DFT results

## PbSe, sheet
LAK results
ionization energy: 4.48 eV

## Mg₄ZrN₄ in P4̄3m
HSEsol results
calculated smallest direct gap: 3.883 eV

## TaTiV₂O₈ in Cm, (001) plane strained biaxially by -3%
PBEsol results
volume: 11.6 Å³ per atom

## Li₅TaO₅ in C2/m, under uniaxial strain of +0.75% in the [100] direction
rVV10 results
volume: 10.0 Å³ per atom

## GeSi3 in R3m, +4.5% biaxial strain in the (0001) plane, other dimensions held
PET-MAD-S 1.6 (machine-learned potential) results
lowest optical phonon at the zone centre (negative if imaginary): 102.9 cm⁻¹

## δ-WN
PBEsol results
density of states within about 0.2 eV of the Fermi level: 0.491 states/eV per atom
mean Fermi velocity: 7.323 10⁵ m/s
energy relative to the wurtzite structure: -61.01 meV/atom

## hexagonal CrSi₂, under uniaxial strain of +3% in the [0001] direction
r2SCAN results
energy relative to the unstrained cell: 12.11 meV/atom
uniaxial stress, positive in tension: 10.80 GPa

## ZrPCl in P3m1
PET-OMat-S+D3(BJ) (machine-learned potential) results
shear modulus (Hill average): 21.55 GPa
Young's modulus (Hill average): 53.43 GPa
elastic constant C11: 109.0 GPa
elastic constant C12: 25.67 GPa
elastic constant C13: 10.90 GPa
elastic constant C33: 38.32 GPa

## SnGeSe₂ in R3̄m
PBE results
formation energy: -0.31 eV per atom

## EuGa₄ in I4/mmm, (001) plane strained biaxially by +3%
PBE results
largest spin moment on one atom: 6.566 μB
energy relative to the unstrained cell: 8.045 meV/atom
mean in-plane stress, positive in tension: 2.052 GPa

## MgYAuPb in F-43m, +2% biaxial strain in the (001) plane
HSE03 results
remark: doubtful: the step to a band edge, which was taken from another method's bands, may not hold here
calculated band gap: 0.00 eV

## Cu3NbS2Te2 in Cmm2
PET-OMat-S (machine-learned potential) results
volume: 22.7 Å³ per atom

## Cd₄TeSeS₂ in Cm
revPBE results
bulk modulus: 41 GPa

## BaHgTe₂ in R3̄m
revPBE results
volume: 37.1 Å³ per atom

## Ta2C in P-31m
PBE results
formation energy: -0.60 eV per atom
expt.: Ta2C (P-3m1): formation enthalpy = -47.2 kcal/mol (298 K)

## SnGe₂C in R3m
rev-vdW-DF2 results
calculated band gap: 0.00 eV

## tetragonal LaC₂ in I4/mmm, under uniaxial strain of +0.8% in the [001] direction
MACE-MPA-0 (machine-learned potential) results
remark: without LO-TO splitting
highest zone-center phonon: 1658 cm⁻¹

## Sr₂ZrRuO₆ in I4/m
LDA results
density of states within about 0.2 eV of the Fermi level: 0.301 states/eV per atom
spin polarisation near the Fermi level: -76.03 %
largest spin moment on one atom: 1.312 μB

## SrSnO3 in Imma
rev-vdW-DF2 results
remark: doubtful
hole mass (harmonic mean over directions): 1.983 m_e

## olivine Mg₂SiO₄, +1.5% [100] uniaxial strain, lateral dimensions fixed
PET-MAD-S 1.6 (machine-learned potential) results
energy relative to the unstrained cell: 1.411 meV/atom
uniaxial stress, positive in tension: 2.871 GPa

## Ta2O5 in Cmmm, +4.5% shear strain between [010] and [100]
LDA results
mean distance to the nearest neighbour: 1.921 Å
shortest distance from O to its first shell of neighbours: 1.895 Å
longest distance from O to its first shell of neighbours: 2.174 Å

## corundum-type V2O3 in R-3c
LDA results
remark: doubtful: it includes the strain energy of another functional's geometry
formation energy: -2.70 eV per atom
expt.: formation enthalpy = -1218.8 kJ/mol (hexagonal, 298 K)

## C5SiN8 in R-3m
MACE-MPA-0+D3(BJ) (machine-learned potential) results
lowest optical phonon at the zone centre (negative if imaginary): -844.8 cm⁻¹

## In₂AlGaSe₆ in P1
PBE results
calculated smallest direct gap: 0.825 eV

## GdFeO3 in Pnma
PBE+U results
largest spin moment on one atom: 6.840 μB

## WSi2 in P6/mmm
PBEsol results
formation energy: 0.25 eV per atom
expt.: WSi2 (MoSi2-type, C11b, I4/mmm): formation enthalpy = -92 kJ/mol, or -0.318 eV/atom (298 K)

## WMo in Imma, -2.4% uniaxial strain along [010]
EAM (force field) results
volume: 15.7 Å³ per atom

## 2H-WS₂ in P6₃/mmc, (0001) plane strained biaxially by +1.5%
optB88-vdW results
electron effective mass: 0.47 electron masses

## TiSi₂C₃ in P3m1, (0001) plane strained biaxially by -4.5%
PBEsol results
lattice constant a: 3.006 Å
lattice constant c: 15.97 Å
density: 3.722 g/cm³
mean distance to the nearest neighbour: 1.868 Å
shortest distance from C to its first shell of neighbours: 1.841 Å
longest distance from C to its first shell of neighbours: 2.071 Å

## CoNiB in Fmmm
revTPSS results
density of states within about 0.2 eV of the Fermi level: 0.799 states/eV per atom
spin polarisation near the Fermi level: -25.47 %
largest spin moment on one atom: 0.743 μB

## HfSnSe₄, two-dimensional (2D) nanosheet, strained -1% along both in-plane axes
PBEsol results
mean distance to the nearest neighbour: 2.667 Å
height between the outermost atoms: 3.212 Å
shortest distance from Hf to its first shell of neighbours: 2.655 Å
longest distance from Hf to its first shell of neighbours: 2.677 Å

## PbCl2-type BaI₂, +2.25% [100] uniaxial strain, lateral dimensions fixed
PBE+D3(BJ) results
calculated band gap: 3.50 eV